Computed values

Crystal  Case  Functional  Remark  Result
monoclinic (P21/c) ZrO2 where V occupies 3.12% of the cation sites and N occupies 1.56% of the anion sites  zero stress, one Zr31VO63N special quasirandom structure (SQS)  PBEsol  not checked against measurements  calculated bandgap energy (counting any defect levels) 2.30 eV
AlH(CH3) adsorbed on Al-terminated RuAl(100) precovered with 1.9 dmbd per nm²  1.61 nm² cell, dmbd: 2,3-dimethylbutadiene  r2SCAN+rVV10//rev-vdW-DF2  the same calculation in rev-vdW-DF2 missed its lab check on clean surfaces; the program warned about an electronic state  E_form (ref. Al(s), CH4(g)) -0.23 eV
aqueous conversion of [Nb(C6H4O2)(C6H5O2)(OH)2(H2O)] (octahedral, singlet, ligand bound by 3 phenolic O, protonated at phenolic O) to [NbO(C6H5O2)2(OH)(H2O)] (octahedral, singlet, ligand bound by 2 phenolic O and 1 phenolic OH, protonated at coordinated phenolic O and phenolic O)  balanced by liquid water; ligand, in any protonation state: catecholate  ωB97M-V/SMD//B3LYP-D4 with 12 explicit outer waters and a learned potential's vibrations  not checked against measurements; unsure by about 10 kJ/mol  standard Gibbs energy difference (products − reactants) at 25 °C 16.0 kJ/mol
Ti(CH3)Cl3* + SiI3* → Ti(CH3)Cl2* + SiClI3* step on the (0001) surface of Ti5Si3 with mixed Si/Ti termination  -  optB88-vdW//rev-vdW-DF2  the same calculation in rev-vdW-DF2 missed its lab check; the program warned about an electronic state; only an estimate, as no saddle converged  E_act vs. separately adsorbed reactants 1.63 eV
reaction Al(iPr-amd)I* → Al(iPr-amd)* + I* on Al/Cu-terminated η2-CuAl(001) (axes b < c < a)  iPr-amd: N,N'-diisopropylacetamidinate  harmonic transition-state theory on RPBE//rev-vdW-DF2  -  decadic logarithm of the forward rate coefficient in s⁻¹ at 200 °C 7.4; decadic logarithm of the forward rate coefficient in s⁻¹ at 300 °C 8.4; decadic logarithm of the forward rate coefficient in s⁻¹ at 400 °C 9.0; log₁₀(k_−1/s⁻¹), reverse step, per site with θ = 1 for each reacting adsorbate, T = 300 °C 6.5
densified a-SiO2  reaction Si-O + NH3 → Si-NH2 + H-O of one molecule with one Si-O bond, one site picked for a low-lying product, d(Si–O) = 1.63 Å, ∠Si–O–Si = 138°, attacked Si bound to 4 O, leaving O to 2 Si  r2SCAN on r2SCAN+rVV10 geometries  the same calculation in r2SCAN+rVV10 missed its lab check on reaction energies; the glass is a bond-switching model; other bonds change too  energy change on reaction, starting from the free gas and the gas-free glass (negative when favoured) -0.05 eV
Si-O bond breaking in SiH(CH3)2-OSiH3 by acid hydrolysis with aqueous H3O⁺, as a cluster model of a silylated oxide or low-k film  3 extra explicit H2O, [etchant] = 1 M, associative pathway  r2SCAN-D4/SMD//B3LYP-D4  this method missed its lab check; probably too high, as the hydronium must stay beside the bond  Gibbs free energy barrier at 25 °C (largest rise from the reactants or any preceding minimum) 89.0 kJ/mol; log10 k (Eyring, per bond, k in s⁻¹, 25 °C, 1 M etchant) -2.8
CH2CH2I on Ir(111) in the presence of preadsorbed EtCp (1.9 ligands/nm²)  1.61 nm² of surface per periodic cell  optB88-vdW//rev-vdW-DF2  the same calculation in rev-vdW-DF2 missed its lab check on clean surfaces; the clean surface's cell may differ in width  coverage-induced change in adsorption energy from the clean surface (positive if weaker) 0.22 eV
gaseous IrO2F2  name: difluorodioxoiridium  G0W0@ωB97X-D3(BJ)//ωB97X-D3(BJ)  not checked against measurements  binding energy of occupied level 13 counted down from the HOMO, degenerate levels counted once 17.8 eV; binding energy of occupied level 14 counted down from the HOMO, degenerate levels counted once 17.9 eV; binding energy of occupied level 15 counted down from the HOMO, degenerate levels counted once 18.4 eV; binding energy of occupied level 16 counted down from the HOMO, degenerate levels counted once 30.7 eV; binding energy of occupied level 17 counted down from the HOMO, degenerate levels counted once 31.6 eV; binding energy of occupied level 18 counted down from the HOMO, degenerate levels counted once 36.6 eV
Cu at the Σ5 (001) twist grain boundary in fcc Al  1 solute atom per 0.80 nm²  RPBE  only its sign in r2SCAN was checked against measurements  ΔW_sep per solute atom (Rice-Wang), as-cleaved solute site, negative for embrittlement 0.25 eV
a-InZnO (In:Zn = 1:5)  O atom (bonded to 4 Zn; 2.98 Å from the defect) (the higher in coupling of 2 such) at interstitial H (charge -1; as a hydroxyl; nearest metals Zn at 2.3 Å, Zn at 2.5 Å, Zn at 2.5 Å, Zn at 2.5 Å and In at 2.8 Å)  HSE06 on r2SCAN geometries  such values missed their lab check; a learned potential made the glass; it may ionize in a larger cell; metals trap two of the electrons, and in HSE06 such forms are almost never as stable as charge +1; includes a lasting rearrangement of the glass  ¹⁷O QCC (C_Q) 2.08 MHz
the first transition state in the aqueous cleavage of the In-O bond of In(OH)F(H2O)-OIn(OH)2(H2O) (a cluster model of In2O3) by H2O2 (keeping its O-O bond)  3 further explicit waters, etchant at 1 mol/L, a path on which the metal first binds the new group; at this point: In-O forms  ωB97M-V/SMD//B3LYP-D4  -  Wiberg bond index of the In–O bond to the leaving group 0.36
hydroxylated α-Al2O3 (0001) with terminal and bridging OH densities of 5.1 and 5.1 nm⁻² respectively  reaction O-H* + MgCp2 → O-Mg(C5H5)* + CpH (first ligand exchange), calculated in a cell of 1.37 square nanometers  HSE06-D3(BJ)//r2SCAN+rVV10  r2SCAN+rVV10 missed its lab check on barriers; other bonds change too  E_a (from the adsorbed state) 0.70 eV; relative energy of the TS (separated reactants = 0) -0.91 eV; E(TS) − E(adsorbed products) 1.02 eV
interstitial H near the amorphous SiO2/β-Ga2O3(-201) interface  within amorphous SiO2, 1.6 Å off interface 2, attached to 1 O in charge state q = +1, to 1 Ga in charge state q = -1  HSE06  one site in one model; a metastable level; the H stays a proton, with its electrons on the stack's own atoms; this method missed its lab check  (0/-1) charge transition level above the VBM of β-Ga2O3 1.96 eV; transition level below conduction band of β-Ga2O3 (0/-1) 2.23 eV; thermodynamic transition level ε(0/-1) relative to the valence band maximum of amorphous SiO2 2.37 eV; conduction band minimum of amorphous SiO2 minus the (0/-1) charge transition level 5.11 eV
single In atom adsorbed at the B step edge (triangular microfacet) of Zn(0001)  -  RPBE  the same calculation in r2SCAN+rVV10 missed its lab check on metal adatoms  ΔE_ads at the bottom of the step, from the free atom (negative for exothermic adsorption) -1.920 eV
amorphous In-Ga-Zn oxide (In:Ga:Zn = 1:4:1)  Zn atom (bonded to 5 O; 3.02 Å from the defect) at an O vacancy holding one H (charge +1; as H on metal; the missing O was bonded to 2 Ga; nearest metals Ga at 1.8 Å, Ga at 2.4 Å, Zn at 2.7 Å, Ga at 2.9 Å and Zn at 3.0 Å)  LAK on r2SCAN geometries  such values missed their lab check; a learned potential made the glass; the sign means little, as η is near 1  ⁶⁷Zn quadrupole coupling constant (C_Q) -12.6 MHz